When the reaction SiH2Cl2* → SiH2Cl* + Cl* on Si-terminated PtSi(011) (axes b < a < c) precovered with 15.8 Si per nm² (1.58 nm² cell) is calculated with harmonic transition-state theory on r²SCAN+rVV10//rev-vdW-DF2 (remark: the same calculation in rev-vdW-DF2 missed its lab check on clean surfaces' barriers; the search may have missed a lower arrangement of the layer), the log10 of the forward rate constant in s⁻¹ (200 °C) is 5.7, the log10 of the forward rate constant in s⁻¹ (300 °C) is 6.8, the log10 of the forward rate constant in s⁻¹ (400 °C) is 7.5 and the log10 of the reaction probability per collision from the gas (300 °C) is -5.5.

We ran harmonic transition-state theory on RPBE//rev-vdW-DF2 on the reaction Ru(dmbd)(CO)3* → Ru(CH3C(CH2)C(CH2)CH2)(CO)3* + H* on Ru(10-15) precovered with 5.9 O per nm² (1.69 nm² cell, dmbd: 2,3-dimethylbutadiene) (remark: the barrier may be too high, as the path starts above the reactants' lowest state; the layer rearranges into a higher form than its reference, and a lower one may exist; the search may have missed a lower arrangement of the layer; may be too fast, as any rise to the separated fragments isn't counted) and found that its log10 of the forward rate constant in s⁻¹ (200 °C) is -1.7, its log10 of the forward rate constant in s⁻¹ (300 °C) is 0.8, its log10 of the forward rate constant in s⁻¹ (400 °C) is 2.6 and its log10 of the reaction probability per collision from the gas (300 °C, if the layer doesn't block it) is -18.7.